- clean Pt(111) surface, one impact of a neutral 4 eV Xe atom, 45° off normal, 0 K slab, initial line of flight 1.34 and 1.03 Å from two outermost-layer Pt atoms: r²SCAN molecular dynamics (remark: not checked against measurements; one trajectory, not a mean) kinetic energy of the reflected Xe 2.09 eV, share of its energy that the reflected Xe keeps 52.3 %, exit angle of the reflected Xe (from the normal) 50 degrees, scattering angle of the reflected Xe (from its incident direction) 86 degrees